1. monoclinic Mo₄Y₂O₁₅ in P2₁/c, No. 14: r2SCAN volumetric mass density 3.98 g/cm3, energy relative to the most stable decomposition products -3 meV per atom, atomization energy per atom 6.10 eV/atom